formula & case & method & remark & result \\
\hline
α-cristobalite SiO2(101) with 4.9 single silanols per nm² & reaction O-Ge(OEt)3* + NH3 → O-Ge(NH2)(OEt)2* + EtOH (co-reactant's ligand exchange; following O-H* + Ge(OEt)4 → O-Ge(OEt)3* + EtOH; the grafted Ge is bonded to one O of the surface), 1.63 nm² cell & transition-state theory on HSE06-D3(BJ)//r²SCAN+rVV10 with a ωB97M-V cluster correction & r2SCAN+rVV10 missed its lab check on barriers; a higher saddle may lie on the way; the products lie above the transition state & log10 of the barrier-crossing rate in s⁻¹ per vacant site from the gas phase at 100 °C and 1 Torr -2.2; log10 of the barrier-crossing rate in s⁻¹ per vacant site from the gas phase at 200 °C and 1 Torr -1.6; log10 of the barrier-crossing rate in s⁻¹ per vacant site from the gas phase at 300 °C and 1 Torr -1.2; log10 of the barrier-crossing rate in s⁻¹ per vacant site from the gas phase at 400 °C and 1 Torr -1.0; common logarithm of the rate coefficient in s⁻¹ for reaction from the adsorbed state at T = 100 °C -0.5; common logarithm of the rate coefficient in s⁻¹ for reaction from the adsorbed state at T = 200 °C 1.9 \\
Ge(100)-(2×1), with one F on each dimer atom & etch step (*Ge)GeF3 + HCl(g) → *GeH + GeClF3(g) (HCl breaking the last Ge-Ge back bond; once the site has reacted with 2 F2), 1.28 nm² cell & transition-state theory on RPBE//r²SCAN+rVV10 & r2SCAN+rVV10 missed its lab check on barriers; other bonds change too & log₁₀ of the barrier-crossing rate (s⁻¹ per free site) from the gas phase at 25 °C and 1 Torr -26.8; log₁₀ of the barrier-crossing rate (s⁻¹ per free site) from the gas phase at 250 °C and 1 Torr -14.3; log₁₀ of the barrier-crossing rate (s⁻¹ per free site) from the gas phase at 600 °C and 1 Torr -7.5 \\
otherwise H-terminated Si(001)-(2×1) & reaction Sb(CH3)3(g) → Sb(CH3)2* + CH3* (dissociative adsorption) at the two atoms of one dimer (bare Si and bare Si), 2.36 nm² surface cell & transition-state theory on HSE06-D3(BJ)//r²SCAN+rVV10 & r2SCAN+rVV10 missed its lab check on barriers & log10 of the barrier-crossing rate in s⁻¹ per vacant site from the gas phase at 600 °C and 1 Torr 2.3; log10 of the barrier-crossing rate in s⁻¹ per vacant site from the gas phase at 800 °C and 1 Torr 2.2; log10 of the barrier-crossing rate in s⁻¹ per vacant site from the gas phase at 1000 °C and 1 Torr 2.2; common logarithm of the rate coefficient in s⁻¹ for reaction from the adsorbed state at T = 400 °C 1.4; common logarithm of the rate coefficient in s⁻¹ for reaction from the adsorbed state at T = 600 °C 4.0; common logarithm of the rate coefficient in s⁻¹ for reaction from the adsorbed state at T = 800 °C 5.6 \\